DFT results

## Mg1 Pb2 Se4 Sn1 [C2/m, No. 12], (010) surface plane, t_film = 4.2 Å
PET-MAD-S 1.6 (machine-learned potential) results
surface energy σ: 0.2 J/m²

## As1 Cu1 O4 [C2/c, No. 15]
HSE06 results
computed widest gap in the density of states around EF: 2.733 eV
computed E_LUMO − E_HOMO: 2.733 eV